With PBEsol, we obtain for Ta-site Re in M-type gadolinium orthotantalate (sublattice concentration 1/4) a calculated widest gap in the density of states around EF of 2.117 eV and a calculated HOMO-LUMO gap of 0.436 eV.
Calculations on N-site C (next to 2 Mg and 2 Ta) in MgTa2N4 (Cmcm) (sublattice concentration 1/24) with DD-r2SCANH yield a calculated widest gap in the density of states around EF of 1.048 eV, a calculated HOMO-LUMO gap of 1.048 eV, a M_tot per cell of 1 Bohr magnetons and a maximum local spin moment of 0.333 Bohr magnetons.